DFT results

We ran PBEsol on Be4ReGa (F-43m) (uniaxial ε_[111] = +3%, ε_⊥ = 0) (remark: doubtful) and found that its E_strain is 4.872 meV atom⁻¹. When zinc-blende SiGe ((110) in-plane biaxial strain of +0.8%) is calculated with WC, the V/N is 22 Å³/atom. We ran PBEsol on Hf2Zr3O10 (C2/m) (strained +1.5% in shear between [001] and [010]) (remark: doubtful) and found that its direction-averaged hole mass m_h (harmonic mean) is 0.705 m₀. We ran LDA on GaB5N6 (P-62m) ((11-20) in-plane biaxial strain of -2.4%) (remark: doubtful) and found that its conduction-band effective mass is 0.92 m₀. We ran EAM (force field) on Fe6CoPd5 (P4/mmm) and found that its frequency of the lowest Γ-point optical mode (negative values denote imaginary frequencies) is 82.05 cm-1. When GeBi2Sb2Te7 (P3m1) is calculated with rev-vdW-DF2, the E_f is -0.2 eV/atom. We ran r2SCAN on WMoN2 (P3m1) ((0001) in-plane biaxial strain of +2%) and found that its V/N is 10 Å³/atom. When FeB-type TiSi (Pnma) (+3% uniaxial strain along [100]) is calculated with LDA, the electronic DOS in a window of about ±0.2 eV centered on the Fermi energy is 0.328 states/eV per atom. When HfWS5 (I4mm) is calculated with WC, the electronic DOS in a window of about ±0.2 eV centered on the Fermi energy is 0.479 states/eV per atom. We ran PET-OMat-S (machine-learned potential) on HfIrSi (P-62m) (remark: without LO-TO splitting) and found that its highest-frequency Γ mode without LO–TO splitting is 382 cm-1. We ran LDA on In2AsSb (C222) and found that its electronic DOS in a window of about ±0.2 eV centered on the Fermi energy is 0.390 states/eV per atom. When Sn2Si3CGe4 (R3m) (under an applied pressure of 4 GPa) is calculated with vdW-DF, the V/N is 23 Å³/atom. When Ga5AlP3Sb3 (R3) is calculated with PET-OMat-S (machine-learned potential), the V/N is 25 Å³/atom. We ran PBE on V3CrO8 (C2/m) ((100) in-plane biaxial strain of -1.5%) and found that its cell parameter a is 9.295 Å, its lattice parameter b is 5.627 Å, its c-axis lattice parameter is 4.503 Å, its ρ_calc is 4.693 g/cm3, its mean nearest-neighbor separation is 1.899 Å and its shortest O nearest-neighbour distance is 1.880 Å. When HfTi3O8 (Cmmm) is calculated with WC, the calculated E_g is 2.0 eV. When zinc-blende GaN ((001) in-plane biaxial strain of +1.6%) is calculated with HSE06@PBE, the calculated direct band gap is 2.811 eV. Experimentally, unstrained GaN (zincblende, F-43m) has a band gap of 3.23 eV (direct, modulated photoreflectance). When V2WMoTe8 (Pmm2) ((010) in-plane biaxial strain of +1.5%) is calculated with rev-vdW-DF2, the calculated E_g is 0.0 eV. When CoPt2Ni2Si4 (P3m1) (-1% axial strain in the [0001] direction) is calculated with LDA, the electronic DOS in a window of about ±0.2 eV centered on the Fermi energy is 0.480 states/eV per atom, the E_strain is 0.879 meV atom⁻¹ and the tension-positive uniaxial stress is -2.191 GPa. When CaZn2S2Se (Imm2) is calculated with GLLB-SC (remark: doubtful), the direction-averaged hole mass m_h (harmonic mean) is 0.896 m₀. When Li2TiF6 (P42/mnm) (-1.5% biaxial strain in the (001) plane) is calculated with HSE06, the calculated direct band gap is 6.693 eV. We ran LDA on ZrNbTi2Si4 (Pmmm) and found that its electronic DOS in a window of about ±0.2 eV centered on the Fermi energy is 0.566 states/eV per atom. We ran PET-OMat-S (machine-learned potential) on wurtzite ZnO (P63mc) and found that its bulk modulus is 124 GPa. In experiments on it, the bulk modulus is 138.9 GPa (zincite, polycrystal, 298 K, isothermal, 99% dense, ultrasonic interferometry). When W2IrNi (Pmmm) (lattice fixed to that of W2CoNi) is calculated with revTPSS, the electronic DOS in a window of about ±0.2 eV centered on the Fermi energy is 0.639 states/eV per atom and the average v_F is 4.138 10⁵ m/s. When SrCaTi2O6 (I-42m) (+1% axial strain in the [110] direction) is calculated with r2SCAN, the cell parameter a is 5.466 Å, the c-axis lattice parameter is 7.820 Å, the ρ_calc is 4.542 g/cm3, the mean nearest-neighbor separation is 2.066 Å, the shortest Ca nearest-neighbour distance is 2.467 Å and the first-shell Ca bond distance (max.) is 2.733 Å.